PBEsol run on wurtzite-structure AlN with 8.33% of its cation sites occupied by Fe, relaxed lattice parameters and positions (zero stress), one Al44Fe4N48 SQS, no configurational averaging (remark: the gap is narrow, which makes responses unsure) finished: static dielectric constant perpendicular to c at fixed strain = 8.96, static dielectric tensor component ε33 at fixed strain = 10.68
r2SCAN+rVV10 run on wurtzite-structure Zn0.67Mg0.33O with 4.17% of its cation sites occupied by Be, relaxed lattice parameters and positions (zero stress), one Zn30Mg16Be2O48 SQS, no configurational averaging (remark: not checked against measurements) finished: static dielectric constant perpendicular to c at fixed strain = 7.31, static dielectric tensor component ε33 at fixed strain = 8.23
PBEsol run on wurtzite ZnO doped with Na on 8.33% of cation sites and charge-compensated by vacancies on 4.17% of the O sites, relaxed lattice parameters and positions (zero stress), one Zn44Na4O46 SQS, no configurational averaging (remark: not checked against measurements; the gap is narrow, which makes responses unsure) finished: static dielectric constant perpendicular to c at fixed strain = 9.74, static dielectric tensor component ε33 at fixed strain = 10.51
HSE06 run on (Be, Hf)-codoped w-GaN with Be on 8.33% and Hf on 8.33% of cation sites, relaxed lattice parameters and positions (zero stress), one Ga40Be4Hf4N48 SQS, no configurational averaging (remark: not checked against measurements) finished: static dielectric constant perpendicular to c at fixed strain = 9.92, static dielectric tensor component ε33 at fixed strain = 11.75